First-principles data

Within the learned potential PET-MAD, at its own relaxed structure and not DFT's, the Zr-Bi compound Zr3Bi (Pm-3n) is found to have a V0 (MLIP-relaxed structure) of 23.05 A^3/atom, a ML-potential energy of formation for structures optimised with the same potential of -0.355 eV/atom and a MLIP energy above competing phases (MLIP-relaxed structures) of -43 meV per atom. Within r2SCAN, the Ca-Cd-In compound CaCdIn6 (Fm-3m) is found to have an energy width of the hyperbolic regime of 0.00 eV, a C*ab of 3, a color coordinate L* of 95, a CIELAB a* of -1, a color coordinate b* of 3 and a minimum plasma energy over polarizations of 7.55 eV. WC-type ZrSe (P-6m2) was studied in r2SCAN+rVV10, where its enthalpy of formation equals -1.59 eV/atom. holmium titanium boride (HoTiB4) (P6/mmm) was studied in r2SCAN, where its crystallographic density Dx equals 7.05 g cm⁻³, its ΔE vs. competing phases equals 19 meV per atom and its DOS at the Fermi level equals 0.23 per eV per atom. Within r2SCAN+rVV10, thallium tin telluride (TlSn2Te3) (P-3m1) is found to have a crystallographic density Dx of 7.10 g cm⁻³, a cohesive energy (E_coh) of 3.10 eV/atom and a DOS at the Fermi level of 0.497 per eV per atom. barium silicide (BaSi3) (P6_3/mmc) was studied in r2SCAN+rVV10, where its crystallographic density Dx equals 3.98 g cm⁻³, its ΔE vs. competing phases equals 96 meV per atom, its cohesive energy (E_coh) equals 4.42 eV/atom and its DOS at the Fermi level equals 0.38 per eV per atom. Within HSE06, Tl2HgBr4 (Pbam) is found to have a computed VBM–CBM gap of 2.65 eV. PbReO4Cl (Cm) was studied in r2SCAN+rVV10, where its magnetic moment per atom equals 0.00 μB/atom.